Computed values

Formula & Symmetry & Theory & Average of the 2 shortest interatomic distances from the Li site [Å] \\
\hline
InLi$_7$O$_4$ & C2/m & GGA-PBE & 1.840 \\
In$_3$Li$_5$O$_4$ & C2/m & GGA-PBE & 1.857 \\